* ordered ScNbFeSi1.5Ge0.5 (space group Cm): r²SCAN average nearest-neighbor distance around Si (CN = 9) 2.644 Å, average nearest-neighbor distance around Ge (CN = 9) 2.573 Å